dissociative electron ionisation of an isolated RuHCl3 molecule into RuCl3⁺, atomic hydrogen and 2 outgoing electrons / ωB97M-V//ωB97X-D3(BJ) (remark: not checked against measurements; a ground state's spin is unsure) / thermochemical threshold at 0 K: 12.03 eV
gas-phase dissociative ionization e⁻ + AlBr3(thf) → AlBr3⁺ + THF + 2 e⁻, thf: tetrahydrofuran / B2GP-PLYP-D3(BJ)//ωB97X-D3(BJ) (remark: not checked against measurements) / thermochemical threshold at 0 K: 12.01 eV
gas-phase ion-pair formation e⁻ + GaH3(NHMe2) → GaH3⁻ + HNMe2⁺ + e⁻ / PBE0-D3(BJ)//ωB97X-D3(BJ) (remark: not checked against measurements) / thermochemical threshold at 0 K: 8.73 eV
gas-phase dissociative electron attachment e⁻ + Hdmae → (CH3)2NCH2CH2⁻ + OH, parent molecule: 2-dimethylaminoethanol / B2GP-PLYP-D3(BJ)//ωB97X-D3(BJ) (remark: not checked against measurements) / thermochemical threshold at 0 K: 3.83 eV
gas-phase dissociative electron attachment e⁻ + Ti(vinyl)(OMe)3 → Ti(OMe)3⁻ + C2H3 / B2GP-PLYP-D3(BJ)//ωB97X-D3(BJ) (remark: not checked against measurements) / thermochemical threshold at 0 K: 2.92 eV
gas-phase dissociative electron attachment e⁻ + Co(CO)(NO)(SMe2) → Co(NO)(SMe2)⁻ + CO / ωB97M-V//ωB97X-D3(BJ) (remark: not checked against measurements; spin-contaminated) / thermochemical threshold at 0 K: 1.24 eV
gas-phase ion-pair formation e⁻ + Ti(CH2SiMe3)Cl3 → TiCl3⁻ + CH2SiMe3⁺ (rearranged) + e⁻ / ωB97M-V//ωB97X-D3(BJ) (remark: not checked against measurements) / thermochemical threshold at 0 K: 6.43 eV
gas-phase dissociative ionization e⁻ + GeMe3(OtBu) → GeMe3 + OtBu⁺ (rearranged) + 2 e⁻ / B2GP-PLYP-D3(BJ)//ωB97X-D3(BJ) (remark: not checked against measurements) / thermochemical threshold at 0 K: 9.92 eV
gas-phase dissociative ionization e⁻ + BMe3(NH3) → BMe3⁺ + NH3 + 2 e⁻ / ωB97M-V//ωB97X-D3(BJ) (remark: not checked against measurements) / thermochemical threshold at 0 K: 10.30 eV
gas-phase ion-pair formation e⁻ + TaEtCl2 → TaCl2⁻ + C2H5⁺ + e⁻ / ωB97M-V//ωB97X-D3(BJ) (remark: not checked against measurements; a ground state's spin is unsure) / thermochemical threshold at 0 K: 9.21 eV
CO⁺ + YCl3 + 2e⁻ fragmentation channel of gas-phase YCl3(CO) under electron impact / PBE0-D3(BJ)//ωB97X-D3(BJ) (remark: not checked against measurements) / thermochemical threshold at 0 K: 14.60 eV
fragmentation of gaseous Al(NH2) into Al⁻ and NH2 upon electron attachment / PBE0-D3(BJ)//ωB97X-D3(BJ) (remark: not checked against measurements) / thermochemical threshold at 0 K: 3.70 eV